Relaxed structures from a DFT study of C2H4 adsorbed on Si-terminated PtSi(011) (axes b < a < c) precovered with 15.8 Si per nm²

They can include metastable forms and reference structures, such as a clean host or a free molecule. Learned potentials proposed many of the starting structures, and made any amorphous part.

A slab (C2H4Pt48Si73), relaxed in rev-vdW-DF2 with the first 48 atoms held:
127
Lattice="13.2958 0 0 -5.9615 11.8844 0 0 0 27.5" pbc="T T F"
Si 6.135 1.099 6
Si 12.101 1.52 6
Si 1.321 4.07 6
Si 7.286 4.491 6
Si -3.494 7.041 6
Si 2.472 7.462 6
Si 4.988 10.012 6
Si -2.342 10.433 6
Pt 3.877 0.831 6.859
Pt 8.06 2.352 6.859
Pt -0.938 3.802 6.859
Pt 3.245 5.323 6.859
Pt 7.544 6.773 6.859
Pt -1.569 8.294 6.859
Pt 2.729 9.744 6.859
Pt 6.912 11.265 6.859
Pt 10.164 0.376 7.21
Pt 1.167 1.826 7.21
Pt 5.35 3.347 7.21
Pt 9.648 4.797 7.21
Pt 0.535 6.318 7.21
Pt 4.834 7.768 7.21
Pt -4.279 9.289 7.21
Pt 0.019 10.739 7.21
Si 7.906 0.108 8.069
Si 10.422 2.658 8.069
Si 3.091 3.079 8.069
Si 5.607 5.629 8.069
Si -1.723 6.051 8.069
Si 0.793 8.601 8.069
Si 6.758 9.022 8.069
Si -4.021 11.572 8.069
Si 4.608 0.151 9.099
Si 7.124 2.701 9.099
Si -0.206 3.122 9.099
Si 2.31 5.672 9.099
Si 8.275 6.093 9.099
Si -2.505 8.643 9.099
Si 3.461 9.065 9.099
Si 5.977 11.615 9.099
Pt 0.567 0.984 9.958
Pt 4.866 2.433 9.958
Pt 9.049 3.955 9.958
Pt 0.051 5.405 9.958
Pt 4.234 6.926 9.958
Pt 8.533 8.376 9.958
Pt -0.58 9.897 9.958
Pt 3.719 11.347 9.958
Pt 6.955 0.445 10.278
Pt 11.133 1.945 10.326
Pt 2.12 3.399 10.252
Pt 6.36 4.923 10.295
Pt -2.7 6.365 10.286
Pt 1.511 7.915 10.336
Pt 5.814 9.357 10.297
Pt -3.3 10.87 10.323
Si 4.087 4.639 11.028
Si 8.882 1.698 11.132
Si -1.926 4.248 11.132
Si 6.588 7.206 11.136
Si -0.756 7.639 11.102
Si 2.907 1.282 11.155
Si 1.783 10.206 11.182
Si 7.737 10.616 11.157
Si -0.438 1.273 12.185
Si 0.761 4.742 12.192
Si 3.232 7.2 12.184
Si 9.268 7.596 12.211
Si -1.564 10.243 12.195
Si 4.417 10.621 12.246
Si 5.587 1.801 12.278
Si 8.071 4.257 12.306
Pt 1.524 2.498 12.972
Pt 5.227 8.39 12.993
Pt 0.416 11.492 12.999
Pt 10.08 5.492 13.149
Pt -3.863 9.869 13.074
Pt 10.681 0.993 13.21
Pt 3.074 4.919 13.183
Pt 0.985 6.986 13.162
Pt -1.073 3.537 13.305
Pt -1.705 8.013 13.289
Pt 3.581 0.487 13.386
Pt 8.004 2.018 13.358
Pt 7.32 6.394 13.365
Pt 2.562 9.39 13.437
Pt 6.743 10.908 13.399
Pt 5.901 3.817 13.731
Si 4.93 6.136 14.122
Si 9.98 3.188 14.232
Si -0.969 5.831 14.234
Si 7.547 8.719 14.17
Si 0.204 9.311 14.183
Si 1.24 0.416 14.272
Si 3.717 2.803 14.26
Si 2.678 11.712 14.274
Si 5.49 0.146 15.236
Si 0.507 3.098 15.313
Si 4.204 8.544 15.335
Si 11.018 0.392 15.636
Si -3.609 9.525 15.585
Si 2.482 4.862 15.661
Si 10.075 5.596 15.685
Si 1.032 6.693 15.692
Si 5.967 10.077 15.735
Si 7.952 6.652 15.835
Si -1.641 8.331 15.846
Si -2.76 11.658 15.83
Si 5.892 2.54 15.883
Si 6.227 5.078 16.034
Si 8.174 1.975 16.053
Si 1.948 8.941 16.071
Si 4.285 6.429 16.476
Si 1.779 1.45 16.617
Si -0.104 10.053 16.57
Si 2.936 11.672 16.631
Si 12 2.278 16.696
Si 3.587 2.975 16.703
Si 9.918 3.452 16.659
Si -1.106 6.205 16.769
Si 7.762 8.841 16.771
H -5.571 11.754 17.898
C 0.73 0.898 18.116
C -0.483 1.821 18.364
H -0.164 2.761 18.844
H 1.387 0.835 18.999
H 12.085 1.343 19.04

A slab (C2H4Pt48Si73), relaxed in rev-vdW-DF2 with the first 48 atoms held:
127
Lattice="13.2958 0 0 -5.9615 11.8844 0 0 0 27.5" pbc="T T F"
Si 6.135 1.099 6
Si 12.101 1.52 6
Si 1.321 4.07 6
Si 7.286 4.491 6
Si -3.494 7.041 6
Si 2.472 7.462 6
Si 4.988 10.012 6
Si -2.342 10.433 6
Pt 3.877 0.831 6.859
Pt 8.06 2.352 6.859
Pt -0.938 3.802 6.859
Pt 3.245 5.323 6.859
Pt 7.544 6.773 6.859
Pt -1.569 8.294 6.859
Pt 2.729 9.744 6.859
Pt 6.912 11.265 6.859
Pt 10.164 0.376 7.21
Pt 1.167 1.826 7.21
Pt 5.35 3.347 7.21
Pt 9.648 4.797 7.21
Pt 0.535 6.318 7.21
Pt 4.834 7.768 7.21
Pt -4.279 9.289 7.21
Pt 0.019 10.739 7.21
Si 7.906 0.108 8.069
Si 10.422 2.658 8.069
Si 3.091 3.079 8.069
Si 5.607 5.629 8.069
Si -1.723 6.051 8.069
Si 0.793 8.601 8.069
Si 6.758 9.022 8.069
Si -4.021 11.572 8.069
Si 4.608 0.151 9.099
Si 7.124 2.701 9.099
Si -0.206 3.122 9.099
Si 2.31 5.672 9.099
Si 8.275 6.093 9.099
Si -2.505 8.643 9.099
Si 3.461 9.065 9.099
Si 5.977 11.615 9.099
Pt 0.567 0.984 9.958
Pt 4.866 2.433 9.958
Pt 9.049 3.955 9.958
Pt 0.051 5.405 9.958
Pt 4.234 6.926 9.958
Pt 8.533 8.376 9.958
Pt -0.58 9.897 9.958
Pt 3.719 11.347 9.958
Pt 6.951 0.445 10.292
Pt 11.155 1.957 10.281
Pt 2.113 3.398 10.271
Pt 6.352 4.933 10.289
Pt -2.679 6.387 10.328
Pt 1.52 7.913 10.258
Pt -3.306 10.864 10.272
Pt 5.822 9.366 10.371
Si 2.91 1.274 11.078
Si 8.89 1.698 11.118
Si -1.921 4.253 11.105
Si 4.09 4.634 11.075
Si 6.567 7.216 11.144
Si 1.763 10.197 11.095
Si -0.743 7.639 11.193
Si 7.728 10.63 11.245
Si -0.393 1.216 12.206
Si 0.732 4.633 12.202
Si 3.296 7.136 12.244
Si 9.258 7.566 12.207
Si -1.529 10.195 12.203
Si 4.433 10.506 12.213
Si 5.646 1.803 12.284
Si 8.05 4.29 12.284
Pt 10.595 0.893 12.944
Pt 0.913 6.903 12.916
Pt -3.892 9.838 12.944
Pt 1.542 2.495 13.014
Pt 0.437 11.473 13.061
Pt 3.613 0.449 13.219
Pt 10.123 5.557 13.216
Pt 5.239 8.434 13.23
Pt 2.476 9.283 13.231
Pt -1.202 3.388 13.26
Pt 3.108 4.901 13.276
Pt 7.287 6.38 13.34
Pt 8.025 2.048 13.355
Pt -1.691 8.066 13.485
Pt 6.768 10.978 13.661
Pt 5.961 3.829 13.89
Si -0.825 5.718 14.122
Si 2.712 11.639 14.144
Si 3.841 2.703 14.155
Si 9.881 3.314 14.244
Si 7.579 8.71 14.188
Si 0.28 9.258 14.241
Si 1.376 0.389 14.314
Si 4.931 6.109 14.302
Si 11.201 0.287 15.38
Si -3.232 9.335 15.394
Si -0.349 11.858 15.358
Si 2.281 4.527 15.54
Si 0.928 2.576 15.563
Si 4.626 8.65 15.635
Si 11.89 2.492 15.673
Si 9.978 5.533 15.731
Si -2.697 11.578 15.721
Si 7.857 6.483 15.811
Si 2.257 8.71 15.776
Si 5.978 2.394 15.913
Si 8.307 1.907 15.979
Si -1.247 8.403 16.126
Si 6.334 10.181 16.126
Si 6.17 4.924 16.302
Si -1.138 6.113 16.416
Si 3.149 11.598 16.478
Si 3.629 2.742 16.565
Si 8.153 8.682 16.634
Si 2.157 6.506 16.726
Si 0.465 9.997 16.724
Si 9.981 3.411 16.775
Si 4.544 6.59 16.752
Si 2.033 1.112 17.207
H 0.001 4.43 17.842
C -0.23 5.499 17.982
C 1.063 6.296 18.29
H 0.817 7.3 18.675
H -0.936 5.56 18.829
H 1.643 5.784 19.077

A slab (C2H4Pt48Si73), relaxed in rev-vdW-DF2 with the first 48 atoms held:
127
Lattice="13.2958 0 0 -5.9615 11.8844 0 0 0 27.5" pbc="T T F"
Si 6.135 1.099 6
Si 12.101 1.52 6
Si 1.321 4.07 6
Si 7.286 4.491 6
Si -3.494 7.041 6
Si 2.472 7.462 6
Si 4.988 10.012 6
Si -2.342 10.433 6
Pt 3.877 0.831 6.859
Pt 8.06 2.352 6.859
Pt -0.938 3.802 6.859
Pt 3.245 5.323 6.859
Pt 7.544 6.773 6.859
Pt -1.569 8.294 6.859
Pt 2.729 9.744 6.859
Pt 6.912 11.265 6.859
Pt 10.164 0.376 7.21
Pt 1.167 1.826 7.21
Pt 5.35 3.347 7.21
Pt 9.648 4.797 7.21
Pt 0.535 6.318 7.21
Pt 4.834 7.768 7.21
Pt -4.279 9.289 7.21
Pt 0.019 10.739 7.21
Si 7.906 0.108 8.069
Si 10.422 2.658 8.069
Si 3.091 3.079 8.069
Si 5.607 5.629 8.069
Si -1.723 6.051 8.069
Si 0.793 8.601 8.069
Si 6.758 9.022 8.069
Si -4.021 11.572 8.069
Si 4.608 0.151 9.099
Si 7.124 2.701 9.099
Si -0.206 3.122 9.099
Si 2.31 5.672 9.099
Si 8.275 6.093 9.099
Si -2.505 8.643 9.099
Si 3.461 9.065 9.099
Si 5.977 11.615 9.099
Pt 0.567 0.984 9.958
Pt 4.866 2.433 9.958
Pt 9.049 3.955 9.958
Pt 0.051 5.405 9.958
Pt 4.234 6.926 9.958
Pt 8.533 8.376 9.958
Pt -0.58 9.897 9.958
Pt 3.719 11.347 9.958
Pt 6.947 0.433 10.315
Pt 11.155 1.95 10.283
Pt 2.108 3.396 10.279
Pt 6.348 4.93 10.314
Pt -2.694 6.365 10.293
Pt 1.539 7.887 10.307
Pt -3.322 10.863 10.297
Pt 5.828 9.372 10.378
Si -0.721 7.619 11.006
Si 2.905 1.28 11.092
Si 8.897 1.694 11.111
Si -1.909 4.239 11.122
Si 4.075 4.646 11.055
Si 1.763 10.197 11.129
Si 6.573 7.218 11.172
Si 7.734 10.64 11.257
Si -0.355 1.273 12.231
Si 0.758 4.691 12.219
Si 3.284 7.227 12.223
Si 9.195 7.628 12.188
Si -1.538 10.238 12.194
Si 4.416 10.572 12.224
Si 5.617 1.775 12.266
Si 8.035 4.302 12.252
Pt 10.643 0.957 13.014
Pt -3.85 9.898 13.048
Pt 1.567 2.585 13.088
Pt 10.023 5.493 13.114
Pt 0.983 6.953 13.112
Pt -1.773 7.917 13.072
Pt 5.199 8.476 13.172
Pt 0.397 11.489 13.166
Pt 3.606 0.506 13.253
Pt 8.012 2.033 13.328
Pt -1.149 3.46 13.32
Pt 3.155 4.967 13.254
Pt 2.428 9.396 13.339
Pt 7.317 6.485 13.425
Pt 5.962 3.863 13.653
Pt 6.792 10.992 13.657
Si -0.953 5.805 14.143
Si 0.07 9.18 14.136
Si 2.736 11.698 14.141
Si 3.822 2.774 14.186
Si 9.912 3.278 14.208
Si 4.964 6.188 14.232
Si 7.639 8.774 14.258
Si 1.388 0.476 14.388
Si 11.391 0.298 15.43
Si -3.202 9.493 15.447
Si 5.755 0.126 15.457
Si 1.114 2.817 15.62
Si 1.159 6.585 15.626
Si 4.515 8.45 15.608
Si -1.247 2.562 15.702
Si 10.243 5.651 15.662
Si 6.084 2.562 15.809
Si 2.745 4.87 15.78
Si 8.146 6.677 15.841
Si 2.184 8.764 15.764
Si -2.551 11.725 15.762
Si 6.447 5.058 15.949
Si 8.406 2.209 15.991
Si 6.245 10.027 16.086
Si -1.138 8.615 16.211
Si 9.217 0.064 16.446
Si 3.784 2.839 16.609
Si -0.955 6.271 16.692
Si 4.562 6.316 16.666
Si 10.176 3.579 16.797
Si 8.219 8.841 16.782
Si 1.329 10.68 16.839
Si 2.117 1.237 17.21
C -0.899 9.494 17.945
H -1.625 10.325 17.936
C 0.476 10.036 18.404
H -1.281 8.755 18.672
H 1.097 9.236 18.837
H 0.348 10.813 19.174

A slab (C2H4Pt48Si73), relaxed in rev-vdW-DF2 with the first 48 atoms held:
127
Lattice="13.2958 0 0 -5.9615 11.8844 0 0 0 27.5" pbc="T T F"
Si 6.135 1.099 6
Si 12.101 1.52 6
Si 1.321 4.07 6
Si 7.286 4.491 6
Si -3.494 7.041 6
Si 2.472 7.462 6
Si 4.988 10.012 6
Si -2.342 10.433 6
Pt 3.877 0.831 6.859
Pt 8.06 2.352 6.859
Pt -0.938 3.802 6.859
Pt 3.245 5.323 6.859
Pt 7.544 6.773 6.859
Pt -1.569 8.294 6.859
Pt 2.729 9.744 6.859
Pt 6.912 11.265 6.859
Pt 10.164 0.376 7.21
Pt 1.167 1.826 7.21
Pt 5.35 3.347 7.21
Pt 9.648 4.797 7.21
Pt 0.535 6.318 7.21
Pt 4.834 7.768 7.21
Pt -4.279 9.289 7.21
Pt 0.019 10.739 7.21
Si 7.906 0.108 8.069
Si 10.422 2.658 8.069
Si 3.091 3.079 8.069
Si 5.607 5.629 8.069
Si -1.723 6.051 8.069
Si 0.793 8.601 8.069
Si 6.758 9.022 8.069
Si -4.021 11.572 8.069
Si 4.608 0.151 9.099
Si 7.124 2.701 9.099
Si -0.206 3.122 9.099
Si 2.31 5.672 9.099
Si 8.275 6.093 9.099
Si -2.505 8.643 9.099
Si 3.461 9.065 9.099
Si 5.977 11.615 9.099
Pt 0.567 0.984 9.958
Pt 4.866 2.433 9.958
Pt 9.049 3.955 9.958
Pt 0.051 5.405 9.958
Pt 4.234 6.926 9.958
Pt 8.533 8.376 9.958
Pt -0.58 9.897 9.958
Pt 3.719 11.347 9.958
Pt 6.948 0.446 10.313
Pt 11.148 1.949 10.29
Pt 2.106 3.392 10.278
Pt 6.352 4.929 10.313
Pt -2.698 6.365 10.282
Pt 1.541 7.883 10.289
Pt -3.326 10.865 10.302
Pt 5.833 9.375 10.394
Si 4.078 4.64 11.045
Si -0.722 7.613 10.983
Si 2.903 1.278 11.104
Si 8.894 1.694 11.146
Si -1.922 4.241 11.125
Si 1.765 10.2 11.095
Si 6.574 7.216 11.17
Si 7.736 10.645 11.278
Si -0.367 1.273 12.237
Si 0.761 4.672 12.205
Si 3.316 7.219 12.223
Si 9.179 7.641 12.199
Si -1.562 10.24 12.184
Si 4.431 10.574 12.229
Si 5.623 1.79 12.262
Si 8.05 4.292 12.265
Pt 10.635 0.947 13.048
Pt -1.794 7.894 13.032
Pt 1.57 2.583 13.085
Pt 10.026 5.488 13.121
Pt 0.991 6.931 13.059
Pt -3.854 9.916 13.082
Pt 0.386 11.498 13.135
Pt 3.171 4.965 13.246
Pt 5.217 8.496 13.216
Pt 3.618 0.517 13.262
Pt -1.147 3.463 13.316
Pt 2.422 9.364 13.284
Pt 8.035 2.026 13.395
Pt 7.318 6.483 13.42
Pt 5.972 3.862 13.645
Pt 6.796 11.015 13.7
Si 0.072 9.14 14.002
Si -0.936 5.81 14.139
Si 2.674 11.627 14.112
Si 3.828 2.788 14.184
Si 9.924 3.295 14.233
Si 4.962 6.203 14.236
Si 7.629 8.78 14.268
Si 1.395 0.493 14.411
Si 5.698 0.159 15.409
Si 11.428 0.371 15.462
Si -3.185 9.57 15.507
Si 1.139 2.854 15.626
Si 1.167 6.621 15.592
Si 4.522 8.503 15.644
Si -1.206 2.617 15.715
Si 10.323 5.727 15.7
Si 2.171 8.81 15.748
Si 6.102 2.58 15.814
Si 2.735 4.898 15.761
Si 8.185 6.691 15.825
Si -2.603 11.798 15.825
Si 6.463 5.095 15.943
Si 8.417 2.236 16.036
Si -1.045 8.737 16.128
Si 6.26 10.084 16.129
Si 9.252 0.069 16.342
Si 3.807 2.887 16.603
Si 4.56 6.349 16.658
Si 10.208 3.632 16.792
Si -0.912 6.437 16.769
Si 8.221 8.844 16.782
Si 0.635 10.296 16.819
Si 2.129 1.343 17.277
C 2.955 11.215 18.083
H 3.509 10.264 18.153
C 1.459 10.989 18.404
H 6.928 0.057 18.659
H 9.379 0.028 18.806
H 1.34 10.313 19.265

A slab (Pt48Si73), relaxed in rev-vdW-DF2 with the first 48 atoms held:
121
Lattice="13.2958 0 0 -5.9615 11.8844 0 0 0 27.5" pbc="T T F"
Si 6.135 1.099 6
Si 12.101 1.52 6
Si 1.321 4.07 6
Si 7.286 4.491 6
Si -3.494 7.041 6
Si 2.472 7.462 6
Si 4.988 10.012 6
Si -2.342 10.433 6
Pt 3.877 0.831 6.859
Pt 8.06 2.352 6.859
Pt -0.938 3.802 6.859
Pt 3.245 5.323 6.859
Pt 7.544 6.773 6.859
Pt -1.569 8.294 6.859
Pt 2.729 9.744 6.859
Pt 6.912 11.265 6.859
Pt 10.164 0.376 7.21
Pt 1.167 1.826 7.21
Pt 5.35 3.347 7.21
Pt 9.648 4.797 7.21
Pt 0.535 6.318 7.21
Pt 4.834 7.768 7.21
Pt -4.279 9.289 7.21
Pt 0.019 10.739 7.21
Si 7.906 0.108 8.069
Si 10.422 2.658 8.069
Si 3.091 3.079 8.069
Si 5.607 5.629 8.069
Si -1.723 6.051 8.069
Si 0.793 8.601 8.069
Si 6.758 9.022 8.069
Si -4.021 11.572 8.069
Si 4.608 0.151 9.099
Si 7.124 2.701 9.099
Si -0.206 3.122 9.099
Si 2.31 5.672 9.099
Si 8.275 6.093 9.099
Si -2.505 8.643 9.099
Si 3.461 9.065 9.099
Si 5.977 11.615 9.099
Pt 0.567 0.984 9.958
Pt 4.866 2.433 9.958
Pt 9.049 3.955 9.958
Pt 0.051 5.405 9.958
Pt 4.234 6.926 9.958
Pt 8.533 8.376 9.958
Pt -0.58 9.897 9.958
Pt 3.719 11.347 9.958
Pt 6.952 0.449 10.291
Pt 11.155 1.959 10.287
Pt 2.106 3.404 10.276
Pt 6.35 4.928 10.293
Pt -2.68 6.381 10.302
Pt 1.525 7.908 10.261
Pt -3.309 10.867 10.288
Pt 5.824 9.371 10.367
Si 2.907 1.28 11.077
Si 8.894 1.695 11.126
Si -1.924 4.253 11.123
Si 4.085 4.635 11.068
Si 6.566 7.218 11.135
Si 1.762 10.197 11.093
Si -0.726 7.619 11.16
Si 7.731 10.628 11.256
Si -0.409 1.224 12.206
Si 0.7 4.661 12.23
Si 3.286 7.142 12.239
Si 9.254 7.577 12.2
Si -1.528 10.189 12.199
Si 4.433 10.517 12.213
Si 5.625 1.777 12.281
Si 8.061 4.263 12.278
Pt 10.597 0.898 12.964
Pt 1.518 2.507 13.011
Pt 0.919 6.919 12.967
Pt -3.895 9.84 12.985
Pt 10.111 5.527 13.146
Pt 0.44 11.465 13.057
Pt 3.604 0.434 13.209
Pt 5.237 8.438 13.226
Pt 2.486 9.299 13.215
Pt -1.204 3.408 13.285
Pt 3.085 4.899 13.252
Pt 7.298 6.371 13.317
Pt 8.026 2.026 13.364
Pt -1.707 8.028 13.388
Pt 6.765 10.98 13.658
Pt 5.935 3.804 13.799
Si 3.798 2.704 14.144
Si -0.872 5.775 14.234
Si 4.938 6.106 14.237
Si 7.572 8.7 14.192
Si 0.262 9.214 14.202
Si 2.71 11.627 14.165
Si 1.367 0.409 14.334
Si 9.87 3.32 14.258
Si 11.18 0.285 15.402
Si -3.253 9.3 15.44
Si -0.328 11.82 15.374
Si 0.929 2.685 15.514
Si 2.332 4.652 15.61
Si 4.526 8.594 15.622
Si 11.887 2.491 15.71
Si 10.096 5.573 15.723
Si -2.677 11.545 15.698
Si 7.929 6.454 15.777
Si 2.161 8.499 15.786
Si 5.983 2.415 15.888
Si 8.307 1.887 15.987
Si -1.324 8.146 16.038
Si 6.263 10.124 16.08
Si 6.18 4.939 16.209
Si 3.612 2.745 16.535
Si 3.127 11.56 16.496
Si -0.953 5.877 16.628
Si 4.435 6.483 16.643
Si 8.1 8.656 16.638
Si 0.335 9.819 16.626
Si 9.961 3.441 16.754
Si 1.978 1.093 17.107
Si 2.028 6.445 17.069
